alpha-quartz SiO₂ (space group P3₂21, No. 154), N incorporated on the O sublattice complexed with P incorporated on the Si sublattice, charge +1, spin 1/2, about C1 symmetry, nucleus: O with 1 P at 1.53 Å and 1 Si at 1.68 Å, 2.53 Å from the atom with the most spin by HSE06 → ¹⁷O hyperfine coupling (A_xx + A_yy + A_zz)/3 -3.41 MHz, anisotropic ¹⁷O hyperfine coupling constant b (A∥ = a + 2b) -7.02 MHz, ¹⁷O nuclear quadrupole coupling e²Qq/h -7.22 MHz, EFG asymmetry (V_xx − V_yy)/V_zz 0.11, Voronoi spin population of the atom 0.035 electrons, net s-electron spin within the atom's projector augmented-wave sphere 0.001 electrons
sapphire (Al₂O₃), C incorporated on the Al sublattice complexed with a native O interstitial, charge 0, spin 1/2, about C1 symmetry, nucleus: O with 1 C at 1.20 Å, part of the defect, 1.84 Å from the atom with the most spin by DD-PBE0 on HSE06 geometries (remark: this charge is never the stable one) → ¹⁷O hyperfine coupling (A_xx + A_yy + A_zz)/3 -144 MHz, anisotropic ¹⁷O hyperfine coupling constant b (A∥ = a + 2b) -45.8 MHz, ¹⁷O nuclear quadrupole coupling e²Qq/h 8.56 MHz, Voronoi spin population of the atom 0.236 electrons
monoclinic HfO₂, Al incorporated on the Hf sublattice complexed with an O vacancy, charge +2, spin 1/2, on the O site with 3 Hf at a mean 2.08 Å, about C1 symmetry, nucleus: O with 3 Hf at 2.02 to 2.21 Å, 2.56 Å from the atom with the most spin by PBEsol on HSE06 geometries → ¹⁷O hyperfine coupling (A_xx + A_yy + A_zz)/3 -11.8 MHz, anisotropic ¹⁷O hyperfine coupling constant b (A∥ = a + 2b) -12.8 MHz, ¹⁷O nuclear quadrupole coupling e²Qq/h -1.43 MHz, Voronoi spin population of the atom 0.079 electrons
wurtzite ZnO (space group P63mc), N on O's site, charge 0, spin 1/2, about Cs symmetry, nucleus: O with 4 Zn at 1.97 to 1.99 Å, 3.21 Å from the atom with the most spin, mean of 4 alike by DD-PBE0 on HSE06 geometries (remark: its structure isn't quite that of the measured centre) → ¹⁷O hyperfine coupling (A_xx + A_yy + A_zz)/3 -2.37 MHz, anisotropic ¹⁷O hyperfine coupling constant b (A∥ = a + 2b) -2.62 MHz, ¹⁷O nuclear quadrupole coupling e²Qq/h 0.16 MHz, Voronoi spin population of the atom 0.013 electrons
monoclinic InGaZnO₄ (space group P2/m, No. 10), Sn incorporated on the Ga sublattice complexed with a native O interstitial, Ga and Zn ordered in rows, charge 0, spin 1/2, about C1 symmetry, nucleus: O with 1 Ga at 1.96 Å and 3 In at 2.14 to 2.32 Å, 2.38 Å from the atom with the most spin by DD-PBE0 on HSE06 geometries (remark: this charge is never the stable one) → ¹⁷O hyperfine coupling (A_xx + A_yy + A_zz)/3 -30.9 MHz, anisotropic ¹⁷O hyperfine coupling constant b (A∥ = a + 2b) -15.6 MHz, ¹⁷O nuclear quadrupole coupling e²Qq/h -1.47 MHz, Voronoi spin population of the atom 0.089 electrons